Calculated properties

According to DFT-PBE, Hf$_3$ZrC$_2$N$_2$ [#12] has a V/N of 12.2 Å^3/atom.
At the DFT-r2SCAN level, KNiAs$_3$O$_9$ [#188] shows a net magnetic moment μ of 0.00 μB per atom.
According to MACE-MPA-0+D3(BJ) (machine-learned potential), Li$_2$Bi$_2$SO$_3$ [#44] has a formation energy from the elements of -1.35 eV atom⁻¹.
At the DFT-r2SCAN level, Ga3AlPAs3 [Cm] (+1.6% biaxial strain in the (010) plane) shows a longest As–X distance (X = first-shell neighbor) of 2.500 angstrom and a perpendicular strain ε$_⊥$ along the (010) normal of -0.784 %.
According to MACE-MPA-0 (machine-learned potential), strontium aluminum titanium oxide (SrAl$_2$TiO$_6$) [#44] has a minimum optical phonon frequency ω$_{min}$ at the Γ point (imaginary modes negative) of -222.0 1/cm.
At the SevenNet-0 (machine-learned potential) level, PtAgCu$_2$ intermetallic [#10] (biaxially strained by +1% in the (001) plane) shows a V/N of 14.7 Å^3/atom.
According to optB88-vdW, Hf$_3$VCN$_3$ [#38] (AFM, alternating (001) planes) (remark: doubtful: it includes the strain energy of another functional's geometry) has an energy difference E − E$_{FM}$ (reference initialized as FM) of 10.15 meV per V atom.
At the DFT-PBEsol level, Ag$_2$CuIn intermetallic [#156] (under biaxial strain of +1.5% in the (0001) plane, other dimensions fixed) shows a mean NN distance of 2.745 angstrom, a shortest Cu nearest-neighbour distance of 2.483 angstrom and a longest Cu–X distance (X = first-shell neighbor) of 3.020 angstrom.
According to HSE06@PBE, a sheet of BiSb3Te6 has a theoretical E$_{gap}$ of 1.09 eV.
According to PBE+D3(BJ), ordered W$_{0.5}$Mo$_{0.5}$Se$_2$ [#187] (under biaxial strain of +2.4% in the (0001) plane, other dimensions fixed) has an effective mass of electrons of 0.73 m_0.
According to Stillinger-Weber (force field), CdZn3S4 [Pm] (-2.4% biaxial strain in the (100) plane) has a V/N of 20.5 Å^3/atom.
At the DFT-PBE level, Nb3TiO8 [C2/m] shows a DOS near E$_F$ (about ±0.4 eV) of 0.543 states/eV per atom and a spin polarization around the Fermi energy of 9.10 %.